Simulation summary

gaseous FeBr(CO)4, name: bromotetracarbonyliron
functional: ωB97X-D3(BJ)
maximum C-Fe-C angle: 168 degrees

4H-silicon carbide (P6_3mc), Pt_{Si}, at the 2b Wyckoff position with 4 C nearest neighbours, average distance 1.89 Å
functional: r²SCAN
Bader charge on Pt for defect charge state q = +2: 0.49 e
Bader charge on Pt for defect charge state q = +1: 0.41 e
Bader charge on Pt for defect charge state q = 0: 0.32 e
Bader charge on Pt for defect charge state q = -1: 0.21 e
Bader charge on Pt for defect charge state q = -2: 0.08 e